Calculated properties

We ran RPBE//rev-vdW-DF2 on SiH₃SiH₂SiH₂(a) → SiH₃SiH₂(a) + SiH₂(a) on the Si-terminated (111) surface of TiSi₂ with the C54 structure and found that its activation barrier from the adsorbed reactant is 0.48 eV.
When the gas-phase protolysis Pt(CH2CHCH2)2 + HCl → Pt(CH2CHCH2)Cl + CH3CHCH2 is calculated with ωB97X-D3(BJ), the activation entropy at 298 K and 1 bar (from separated reactants, singlet path) is -130.2 J/(mol K) and the zero-point contribution to the activation enthalpy (from separated reactants, singlet path) is 1.4 kJ/mol.
When one impact of a neutral 25 eV Ar atom on Si(100)-(2×1), with one Cl on each dimer atom (incident along the normal, aimed at a point 0.1 Å from the middle of the widest gap between the top atoms, on a line that passes 1.90 Å from Si 1.2 Å below the top and 0.15 Å from Si 2.5 Å below the top, slab at 0 K, depths below the host's highest atom, negative above it) is calculated with r2SCAN molecular dynamics (remark: one trajectory, not a mean), the gain in potential energy (at 1.2 fs) is -0.03 eV, the gain in potential energy (at 7.1 fs) is 0.03 eV, the gain in potential energy (at 13 fs) is 0.38 eV, the gain in potential energy (at 19 fs) is 1.10 eV, the gain in potential energy (at 25.1 fs) is 1.57 eV and the gain in potential energy (at 31.2 fs) is 1.23 eV.
We ran r2SCAN ΔSCF on the metal atom (of those within 4 Å) whose 1s level changes most at an O vacancy (charge +2) in amorphous In-Ga-Zn oxide (In:Ga:Zn = 2:1:2) (remark: not checked against measurements; a learned potential made the glass; some sites include a lasting rearrangement of the glass) and found that its scatter (1σ) of the core-level In 3d binding-energy shift (over 9 sites where that is In) is 0.21 eV and its scatter (1σ) of the core-level Zn 2p binding-energy shift (over 5 sites where that is Zn) is 0.57 eV.
We ran r2SCAN+rVV10 on the band of the umbrella of CH3 bonded to Si (3 modes per cell) at the reacting site after the step SiMe3(NMe2) → SiMe3* + NMe2* on (0001)-oriented α-Al₂O₃ with a bare surface (slab model with a cell area of 1.4 nm²) (remark: not checked against measurements; the product may have lower forms) and found that its infrared intensity (per cell, field normal to the surface) is 19 km/mol.
We ran transition-state theory on optB88-vdW//r2SCAN+rVV10 on the reaction Si(OH)(OtBu)3 → Si(OH)(OtBu)2* + OtBu* (Si(OH)(OtBu)3 = tris(tert-butoxy)(hydroxy)silane) on bare Mo(110) (1.12 nm² cell, gas at 10 Pa) (remark: r2SCAN+rVV10 missed its lab check on sticking probabilities; crowded by its periodic images; with estimated vibrations) and found that its log10 of the reverse rate constant in s⁻¹ (250 °C) is -1.4 and its log10 of the reaction probability per collision (250 °C) is 0.0.
When XeF₂ adsorbed on OH-terminated 4H-SiC(0001), with one OH on each top Si atom (molecular adsorption, coverage 1.02 nm⁻²) is calculated with r2SCAN+rVV10 (remark: an idealized termination), the deformation energy of the surface is 0.09 eV, the deformation energy of the adsorbate is 0.00 eV, the interaction energy of the deformed adsorbate and surface is -0.43 eV, the nonlocal dispersion term of the adsorption energy is -0.19 eV, the zero-point energy change on adsorption is 0.01 eV and the highest harmonic wavenumber of the adsorbate is 535 cm-1.
We ran LAK on r2SCAN geometries on an O atom (bonded to 3 In and 1 Zn; 2.67 Å from the defect) at an O vacancy holding one H (charge -1; as H on metal; the missing O was bonded to 2 In, 1 Ga and 1 Zn; nearest metals Ga at 2.0 Å, In at 2.2 Å, In at 2.2 Å, Zn at 2.3 Å and In at 3.4 Å) in amorphous In-Ga-Zn oxide (In:Ga:Zn = 5:1:3) (remark: such values missed their lab check; a learned potential made the glass; it may ionize in a larger cell; metals trap two of the electrons, and in HSE06 such forms are almost never as stable as charge +1) and found that its quadrupole coupling C_Q of ¹⁷O is -3.29 MHz.